compound, symmetry, case, functional, remark, surface energy [J m⁻²]
strontium molybdenum trioxide, Imma, (112) surface plane, r2SCAN meta-GGA, -, 1.46
Ba3Si4P6, P21/m, (011) surface, r2SCAN meta-GGA, -, 0.61
Ti2Al, P63/mmc, (21-30) surface plane, r2SCAN meta-GGA, -, 2.21
Mg2Cd3TeS4, Cmc21, (530) surface plane, r2SCAN meta-GGA, -, 0.44
C15 CaAl2, Fd-3m, (100) surface, r2SCAN meta-GGA, -, 1.04
Nb5B6, Cmmm, (151) surface plane, r2SCAN meta-GGA, -, 3.08
ZrCoSi, Pnma, (101) surface plane, r2SCAN meta-GGA, -, 1.95
SrCu2Ga, R-3m, (11-26) surface plane, r2SCAN meta-GGA, -, 0.97
NiGeO2, P21, (10-2) surface plane, r2SCAN+U, perhaps lowered by a distortion, 0.67
Mg3Rh5B2, P4/mbm, (100) surface plane, r2SCAN meta-GGA, -, 1.89
Hf4NiGa, P4/mcc, (110) surface, r2SCAN meta-GGA, -, 2.12
TiVGeC, P-3m1, (0001) surface plane, r2SCAN meta-GGA, -, 2.56